Computed values

According to DFT-r2SCAN, hexagonal MoRu$_{9}$ [P-6m2] (ε$_{biax}$ = -1.5% in the (0001) plane, all other strains zero) has a density of states within about 0.2 eV of the Fermi energy of 0.797 states/eV per atom, an energy difference ΔE with respect to the unstrained lattice of 15.85 meV atom⁻¹ and an average of the two in-plane principal stresses (tension taken as positive) of -12.83 GPa. According to DFT-PBEsol, a nanosheet of NbSeI$_{2}$ (ε$_{biax}$ = +1.2% in plane) has a mean distance to the closest neighbouring atom of 2.559 Å, a thickness d from the bottommost to the topmost atom of 4.438 Å, a shortest center-to-vertex distance in the Se coordination polyhedron of 2.299 Å and a longest Se bond length in the first coordination shell of 2.299 Å.